First-principles data

TiGa3 contact on AlGaN2 (10-10); r2SCAN with HSE06 band edges (remark: this method failed its lab check); barrier height Φ_Bn: 1.29 eV; barrier height Φ_Bp: 2.89 eV
ZrAg on 6H-SiC(0001); r2SCAN with HSE06 band edges (remark: this method failed its lab check); barrier height Φ_Bn: 1.13 eV; barrier height Φ_Bp: 1.78 eV
cubic SrMnO3 (100) covered by oP10-CrB4 (101); r2SCAN+rVV10 with HSE06 band edges (remark: this method failed a lab check: a barrier's change between two metals on one substrate); barrier height Φ_Bn: 0.74 eV; barrier height Φ_Bp: 1.21 eV
X1-La2SiO5 (010) covered by cubic LaSe (100); r2SCAN+rVV10 with HSE06 band edges (remark: this method failed a lab check: a barrier's change between two metals on one substrate); barrier height Φ_Bn: 1.06 eV; barrier height Φ_Bp: 5.18 eV
HfPd3 on 6H-SiC(000-1); r2SCAN with HSE06 band edges (remark: this method failed its lab check); barrier height Φ_Bn: 1.05 eV; barrier height Φ_Bp: 1.86 eV
PdCu on H-terminated diamond(001); r2SCAN with HSE06 band edges (remark: this method failed its lab check); barrier height Φ_Bn: 4.90 eV; barrier height Φ_Bp: 0.39 eV
W(110) on LiGaO2(010) (β-NaFeO2 structure); r2SCAN+rVV10 with HSE06 band edges (remark: the interface didn't stay intact); barrier height Φ_Bn: 1.11 eV
LaNi3 contact on InP (100); r2SCAN with HSE06 band edges (remark: this method failed its lab check); barrier height Φ_Bn: -0.17 eV; barrier height Φ_Bp: 1.51 eV
Y5Ge3 contact on ZnO (000-1); r2SCAN with HSE06 band edges (remark: this method failed its lab check); barrier height Φ_Bn: 0.13 eV; barrier height Φ_Bp: 2.37 eV
ZrIr2 contact on GaN (0001); r2SCAN with HSE06 band edges (remark: this method failed its lab check); barrier height Φ_Bn: 1.02 eV; barrier height Φ_Bp: 2.14 eV
Ru2B3 contact on 3C-SiC (110); r2SCAN with HSE06 band edges (remark: this method failed its lab check); barrier height Φ_Bn: 0.63 eV; barrier height Φ_Bp: 1.59 eV
V (110)/MgO (001); r2SCAN+rVV10 with HSE06 band edges; barrier height Φ_Bn: 2.43 eV